| crystal | symmetry | functional | remark | result |
|---|---|---|---|---|
| Ru4AlSi3 | R3 | DFT (r2SCAN) | - | spin polarisation of the current, negative for the minority spin 0.0 %; lowest plasma frequency of any direction 2.51 eV; highest plasma frequency of any direction 2.55 eV; resistivity times mean free path 26.1 10⁻¹⁶ Ω m²; resistivity times mean free path, along the best axis 25.9 10⁻¹⁶ Ω m²; resistivity times mean free path, along the worst axis 26.4 10⁻¹⁶ Ω m² |
| Zr2CHF | P3m1 | r2SCAN+rVV10 | - | share of sunlight that a flat surface absorbs 45 %; plasmonic quality −ε1/ε2 at 1550 nm 0.00; reflectance at 1550 nm 61 %; contrast of the reflectance between polarisations at 1550 nm 42 points |
| LiScSe2 | Pmmn | DFT (r2SCAN) | - | electronic permittivity 7.28; lowest optical vibration at Γ 86 cm⁻¹; highest vibration at Γ, with the longitudinal shift 327 cm⁻¹ |
| pseudo-orthorhombic CaAl2Si2O8 | - | DFT (r2SCAN) | without LO-TO splitting | top optical phonon 1120 cm⁻¹ |
| CaPdCd2 | Cmcm | phonons alone in PBEsol, at 300 K | - | mean free path of electrons at 300 K 10.7 nm |
| Rb2CaSnO4 | P2/m | DFT (r2SCAN) | - | net moment 0.00 μB per atom |
| AgTaO3 | C2/c | DFT (r2SCAN) | - | net moment 0.00 μB per atom |
| Al2TeO6 | P-31m | DFT (r2SCAN) | - | static permittivity 10.9 |